DFT results

r²SCAN predicts that BaSrAu3Al4As (P-4m2, #115) ((2,2) superlattice) has a volume per atom of 22.0 Å³ per atom.
GW (G0W0 from r2SCAN) predicts that Rb2K2ZnCdPbSn (Cm, #8) ((2,2) superlattice) has a computed bandgap energy of 0.77 eV.
r²SCAN gives TiWCoAg (Pm, #6) a ΔH_f of 0.23 eV/atom.
As measured, KTaO3 (Pm-3m) has a refractive index of 2.14 (single crystal, long-wavelength electronic limit n_inf, extrapolated). HSE gives cubic perovskite potassium tantalum oxide (remark: doubtful: two programs disagree under PBEsol) an onset of the high-absorption region (α ≥ 10/μm) of 4.372 eV, an index of refraction at 193 nm of 2.165 and an extinction coefficient κ (λ = 193 nm) of 0.963.
revTPSS predicts that IrGe (P63/mmc) has a density of electronic states g(E) within roughly 0.4 eV on either side of the Fermi level of 0.345 states/eV per atom.
PET-OMat-S (machine-learned potential) gives YInAl2 (P4/mmm, #123) a ΔH_f of -0.37 eV/atom.
AM05 predicts that CaMg2InO (P4/mmm, #123) has a computed bandgap energy of 0.00 eV.
WC predicts that BaMgPH (P3m1, #156) has an electron effective mass of 0.37 m₀.
PET-OMat-S (machine-learned potential) predicts that V2SiGeO4 (R-3m, #166) ((1,1) superlattice) (remark: doubtful: it relaxed to a cell whose proportions differ from the given one's by over 8%) has a bulk modulus of 125 GPa.
r2SCAN+D3(BJ) predicts that a 2D sheet of Ag2BrI (bilayer, one layer rotated by 180°, I directly above Ag) (remark: doubtful) has a valence band maximum below the vacuum level of 6.33 eV.
HSE12 gives PtPdFe3 (I4mm, #107) a magnetization M of 1.96 μB per atom.
GGA-PBEsol gives V4InGaC2 (P-3m1, #164) ((2,2) superlattice) a volume per atom of 12.3 Å³ per atom.
r²SCAN gives Pd2AuZn (P4/mmm) a volume per atom of 15.2 Å³ per atom.
rSCAN predicts that 2H-elemental silver has a density of electronic states g(E) within roughly 0.4 eV on either side of the Fermi level of 0.265 states/eV per atom.
GGA-PBEsol predicts that CsRbZn2P2 (P-3m1, #164) has a volume per atom of 26.3 Å³ per atom.
PET-OMAD-S (machine-learned potential) predicts that Al2SbAs (P-3m1, #164) ((2,2) superlattice) has a volume per atom of 20.4 Å³ per atom.
GGA-PBEsol predicts that LaPrCu2O6 (R-3, #148) ((2,2) superlattice) has a volume per atom of 11.2 Å³ per atom.
LAK predicts that Ni2PdPtSi2 (P4mm, #99) ((1,1) superlattice) has a computed bandgap energy of 0.00 eV.
GLLB-SC gives SiGeSe2S2 (P1, #1) ((1,1) superlattice) an electron effective mass of 1.27 m₀.
r²SCAN predicts that TaNbWAl (P4/mmm) (2 + 2 superlattice) has a density of electronic states g(E) within roughly 0.4 eV on either side of the Fermi level of 0.590 states/eV per atom.
HSE06+D3(BJ) predicts that SnTeSe (P3m1, #156) ((1,1) superlattice) has a computed bandgap energy of 0.00 eV.
HSE predicts that Ba2ZnHgO4 (P2/m, #10) ((1,1) superlattice) has an onset of the high-absorption region (α ≥ 10/μm) of 4.522 eV, a reflectance (589 nm) of 8.968 %, an index of refraction at 589 nm of 1.855, an extinction coefficient κ (λ = 589 nm) of 0.000, an index of refraction at 193 nm of 2.091 and an extinction coefficient κ (λ = 193 nm) of 0.618.
HSE predicts that Ca2LaScCu2Se6 (P-1) (2 + 2 superlattice) has a mean nearest-neighbour (NN) distance of lanthanum for a coordination number of 6 of 2.948 angstrom.
GGA-PBEsol gives IrCo2Ni2 (P4/m, #83) ((1,1) superlattice) a ρ of 12.68 g/cm^3, an average nearest-neighbor distance ⟨d_NN⟩ of 2.468 angstrom, an a-axis lattice constant of 5.581 angstrom, a cell parameter along the c axis of 3.594 angstrom, a mean nearest-neighbour (NN) distance of nickel for a coordination number of 12 of 2.510 angstrom and a mean nearest-neighbour (NN) distance of cobalt for a coordination number of 12 of 2.510 angstrom.